First-principles data

r2SCAN+D3(BJ) gives tantalum molybdenum sulfide (TaMoS$_4$) in Cm a density of states within about 0.4 eV of the Fermi level of 0.434 states/eV per atom.
DFT (PBE) gives hexagonal NiMnGe in P6$_3$/mmc a density of states within about 0.4 eV of the Fermi level of 0.673 states/eV per atom, a spin polarisation near the Fermi level of -16.58 % and a largest spin moment on one atom of 2.773 μB.
DFT (PBEsol) gives PdRuCo8 in P2/m (1 + 1 superlattice) a density of states within about 0.4 eV of the Fermi level of 1.244 states/eV per atom, a spin polarisation near the Fermi level of -38.45 % and a largest spin moment on one atom of 1.775 μB.
DFT (PBE) gives barium nickel arsenide (BaNi$_2$As$_2$) in C2/m a density of states within about 0.4 eV of the Fermi level of 0.788 states/eV per atom.
DFT (PBE) predicts that ZrTiMo2N4 in Pmm2 (1 + 1 superlattice) has a density of states within about 0.4 eV of the Fermi level of 0.530 states/eV per atom.
LAK gives NbZrCaBaO$_6$ in Cm (1/1 superlattice) (remark: doubtful) a density of states within about 0.4 eV of the Fermi level of 0.216 states/eV per atom.
RPBE predicts that ordered Zr$_{0.5}$Ti$_{0.5}$N in P-6m2 (1/1 superlattice) has a density of states within about 0.4 eV of the Fermi level of 0.321 states/eV per atom.
DFT (r2SCAN) gives VWSe$_2$Te$_2$ in P3m1 a density of states within about 0.4 eV of the Fermi level of 0.218 states/eV per atom, a spin polarisation near the Fermi level of -12.76 % and a largest spin moment on one atom of 1.079 μB.
DFT (LDA) predicts that ordered Hf$_{1.5}$Zr$_{1.5}$CN in Pm (1/1 superlattice) has a density of states within about 0.4 eV of the Fermi level of 0.506 states/eV per atom.
rSCAN gives Nb$_5$TaC$_3$N$_3$ in P31m (1/1 superlattice) a density of states within about 0.4 eV of the Fermi level of 0.393 states/eV per atom.
DFT (r2SCAN) predicts that Sn$_2$PdNiCu$_2$Ag$_2$ in Pm (1/1 superlattice) has a density of states within about 0.4 eV of the Fermi level of 0.367 states/eV per atom.
revTPSS predicts that BiFeO3 in R3c (remark: not the ground state) has a density of states within about 0.4 eV of the Fermi level of 0.539 states/eV per atom, a spin polarisation near the Fermi level of -53.81 % and a largest spin moment on one atom of 2.944 μB. Experiment gives it an ordered moment of 3.8 μB (for Fe, approximate).
RPBE predicts that Cu$_4$O$_2$SeS in P2 (1/1 superlattice) has a density of states within about 0.4 eV of the Fermi level of 0.423 states/eV per atom.
optB88-vdW predicts that AlCdC$_2$Ni$_6$ in P4/mmm (2/2 superlattice) has a density of states within about 0.4 eV of the Fermi level of 0.541 states/eV per atom.
optB88-vdW predicts that zirconium monocarbide in P6$_3$/mmc has a density of states within about 0.4 eV of the Fermi level of 0.182 states/eV per atom.
DFT (PBEsol) predicts that vanadium tantalum oxide (VTaO$_4$) in I-4m2 has a density of states within about 0.4 eV of the Fermi level of 0.469 states/eV per atom, a spin polarisation near the Fermi level of 90.00 % and a largest spin moment on one atom of 1.765 μB.